Computed values

According to an optimally tuned hybrid (PBE-based, with a spin-orbit correction), BOI [Pnma, No. 62] has a calculated lowest direct band gap minus fundamental band gap from the optimally tuned hybrid of 0.15 eV.